Calculated properties

Crystal & Space group & Case & Theory & Remark & Result \\
\hline
Ta$_2$NbTiN$_4$ & P3m1 & +1% (0001) biaxial strain & PET-OMat-S (machine-learned potential) & - & elastic strain energy 4.138 meV atom⁻¹; avg. in-plane stress (+ = tension) 6.191 GPa \\
Au$_3$CdNiSe$_4$ & P$\bar{4}$3m & - & DFT-PBE & - & calculated density 7.897 g/cc; mean nearest-neighbour distance 2.558 Å; lattice parameter along the a axis 6.097 Å; average distance from the Au site to its 4 nearest neighbors 2.594 Å \\
NbRuSb half-Heusler & - & - & PET-OMat-S+D3(BJ) (machine-learned potential) & - & average volume per atom 19.2 Å³ per atom \\
Li$_3$P & Fm$\bar{3}$m & - & DFT-PBE & - & ν$_H$ 0.171; longitudinal sound speed in the polycrystalline material 7.601 km s⁻¹; transverse elastic wave velocity in the polycrystal 4.787 km s⁻¹; Debye temperature from elastic wave velocities 666.4 K \\
MgBNi$_3$ & Pm$\bar{3}$m & - & DFT-PBE & - & formation energy -0.27 eV/atom \\
Ti$_2$Si$_3$C$_5$ & R3m & - & PET-OMat-S (machine-learned potential) & without LO-TO splitting & highest-frequency Γ mode without LO–TO splitting 811 1/cm \\
Pb$_2$TiSnO$_6$ & P4mm & - & DFT-PBEsol & - & formation energy -1.94 eV/atom \\
SrPbRu2O6 & I-42m & - & DFT-PBE & - & formation energy -1.40 eV/atom \\
ordered Sr$_{0.5}$Ca$_{0.5}$TiO$_3$ & Fm$\bar{3}$m & - & DFT-PBEsol & - & formation energy -3.25 eV/atom \\
CrHf$_4$NbN$_6$ & P$\bar{3}$m1 & uniaxially strained by -1.2% along [0001] & r²SCAN+rVV10 & - & computed band-gap energy 0.00 eV \\
MgSO & R3 & - & HSE06@PBE & - & computed band-gap energy 3.34 eV \\
CoPt$_3$GeSi$_3$ & Pm & uniaxially strained by +1.5% along [100] & DFT-r2SCAN & - & near-Fermi-level density of states (DOS, window half-width ≈ 0.2 eV) 0.279 states/eV per atom \\